DFT results

crystal	space group	system	theory	remark	result
carbon	No. 227	defect pair of interstitial carbon and a substitutional aluminum impurity, -2 charge state, S = 1/2, symmetry close to Cs	PBEsol on HSE06 geometries	-	total spin-up minus spin-down population of the Al atoms 0.00 electrons; total spin-up minus spin-down population of the C atoms 1.00 electrons
bixbyite In2O3	Ia-3	Al on In's site next to N on O's site, charge 0, spin 1/2, on the In site with 6 O at a mean 2.18 Å, about C1 symmetry	r2SCAN on HSE06 geometries	-	total spin-up minus spin-down population of the Al atoms -0.01 electrons; total spin-up minus spin-down population of the In atoms 0.00 electrons; total spin-up minus spin-down population of the N atoms 0.80 electrons; total spin-up minus spin-down population of the O atoms 0.20 electrons
zircon (ZrSiO<sub>4</sub>)	-	defect pair of yttrium substituting for zirconium and aluminum substituting for silicon, -1 charge state, S = 1/2, symmetry close to Cs	HSE06	-	total spin-up minus spin-down population of the Al atoms 0.00 electrons; total spin-up minus spin-down population of the O atoms 1.02 electrons; total spin-up minus spin-down population of the Si atoms 0.00 electrons; total spin-up minus spin-down population of the Y atoms 0.00 electrons; total spin-up minus spin-down population of the Zr atoms -0.01 electrons
aluminum nitride	-	defect pair of zinc substituting for aluminum and germanium substituting for aluminum, q = +1, S = 1/2, approximately C1 symmetry	HSE06	-	total spin-up minus spin-down population of the Al atoms 0.00 electrons; total spin-up minus spin-down population of the Ge atoms 0.00 electrons; total spin-up minus spin-down population of the N atoms 0.95 electrons; total spin-up minus spin-down population of the Zn atoms 0.05 electrons
θ-aluminum oxide	-	defect pair of silicon substituting for aluminum and hafnium substituting for aluminum, +1 charge state, S = 1/2, on a 4-fold coordinated Al site (mean Al–O distance 1.77 Å) and a 6-fold one (mean Al–O distance 1.93 Å), near-Cs symmetry	HSE06	this charge is never the stable one	total spin-up minus spin-down population of the Al atoms 0.21 electrons; total spin-up minus spin-down population of the Hf atoms 0.43 electrons; total spin-up minus spin-down population of the O atoms 0.36 electrons; total spin-up minus spin-down population of the Si atoms 0.00 electrons
HZO	No. 7	defect pair of yttrium substituting for zirconium and aluminum substituting for zirconium, ferroelectric orthorhombic phase with alternating (001) planes of Hf and Zr, q = -1, S = 1/2, near-C1 symmetry	HSE06	this charge is never the stable one	total spin-up minus spin-down population of the Al atoms -0.01 electrons; total spin-up minus spin-down population of the Hf atoms -0.01 electrons; total spin-up minus spin-down population of the O atoms 1.02 electrons; total spin-up minus spin-down population of the Y atoms 0.00 electrons; total spin-up minus spin-down population of the Zr atoms 0.00 electrons
germanium	-	defect pair of a substitutional sulfur impurity and a substitutional aluminum impurity, q = 0, S = 1/2, nearly C_3v, lattice parameters fixed at experimental values	DD-PBE0 on HSE06 geometries	the cell is far too small for this state; sensitive to the k-mesh	total spin-up minus spin-down population of the Al atoms 0.01 electrons; total spin-up minus spin-down population of the Ge atoms 0.93 electrons; total spin-up minus spin-down population of the S atoms 0.05 electrons
o-hafnia	No. 29	defect pair of aluminum substituting for hafnium and aluminum substituting for hafnium, q = -1, S = 1/2, approximately C1 symmetry	DD-PBE0 on HSE06 geometries	this charge is never the stable one; the electron may be partly the host's own	total spin-up minus spin-down population of the Al atoms -0.01 electrons; total spin-up minus spin-down population of the Hf atoms -0.01 electrons; total spin-up minus spin-down population of the O atoms 1.02 electrons
HfSiO4	I41/amd	Al on Si's site next to Ti on Hf's site, charge 0, spin 1/2, about Cs symmetry	DD-PBE0 on HSE06 geometries	-	total spin-up minus spin-down population of the Al atoms 0.00 electrons; total spin-up minus spin-down population of the Hf atoms -0.01 electrons; total spin-up minus spin-down population of the O atoms 1.04 electrons; total spin-up minus spin-down population of the Si atoms 0.00 electrons; total spin-up minus spin-down population of the Ti atoms -0.02 electrons
hexagonal boron nitride	-	defect pair of oxygen substituting for nitrogen and aluminum substituting for boron, expt. lattice, Q = 0, spin state S = 1/2, point symmetry ≈ Cs	r2SCAN on HSE06 geometries	-	total spin-up minus spin-down population of the Al atoms 0.26 electrons; total spin-up minus spin-down population of the B atoms 0.43 electrons; total spin-up minus spin-down population of the N atoms 0.25 electrons; total spin-up minus spin-down population of the O atoms 0.06 electrons
silicon	-	defect pair of a substitutional gold impurity and a substitutional aluminum impurity, defect charge 0, total spin 1, approximate point group C3v	r2SCAN on HSE06 geometries	the ground state is unsure	total spin-up minus spin-down population of the Al atoms 0.03 electrons; total spin-up minus spin-down population of the Au atoms 0.29 electrons; total spin-up minus spin-down population of the Si atoms 1.69 electrons